First-principles data

LaSeO$_{3}$Cl (space group P2$_{1}$/m, #11); DFT-LDA; incompressibility 41 GPa
Ga$_{2}$ZnSc$_{3}$ (space group P4/mmm, #123); DFT (PBEsol); incompressibility 85 GPa
Al2TeSe4 (space group I4/m); PET-OMat-S (machine-learned potential); incompressibility 17 GPa
HfCu4Zn (space group F-43m); PET-OMat-S (machine-learned potential); incompressibility 132 GPa
HfSn2SiO8 (space group I-4m2); PET-OMat-S (machine-learned potential); incompressibility 171 GPa
Cd$_{4}$RbP$_{2}$As (space group P4/mmm, #123); DFT (PBEsol); incompressibility 31 GPa
Hf3SnC (space group Pm-3m); DFT (PBEsol); incompressibility 153 GPa
InTlTeS$_{4}$ (space group I$\bar{4}$, #82); DFT (PBEsol); incompressibility 18 GPa
SnVZr (space group P4/nmm, #129); PET-MAD-S 1.6 (machine-learned potential); incompressibility 121 GPa
HgLi$_{2}$SiSe$_{4}$ (space group I$\bar{4}$, #82); DFT (PBEsol); incompressibility 35 GPa
BiCaBaBr (space group R$\bar{3}$m, #166); PET-OMat-S (machine-learned potential); incompressibility 25 GPa
Sc$_{6}$Mg$_{2}$N (space group Fm$\bar{3}$m, #225); r2SCAN meta-GGA; incompressibility 66 GPa